- amorphous Al<sub>2</sub>O<sub>3</sub> surface at a coverage of 7.2 F atoms per nm², F atom (bonded to Al of the surface) of intact adsorbed NF3, adsorbed at an areal density of 0.90/nm²: r²SCAN+rVV10 (remark: one small patch, and a learned potential made the glass; the surface is metastable, as it has a lower form; partly dissociated, with a bond stretched by over 18%; at best metastable, as a reacted form is lower) bond length F-Al (to the surface) 1.93 Å, height above the adsorbate-free surface's top heavy atom 0.0 Å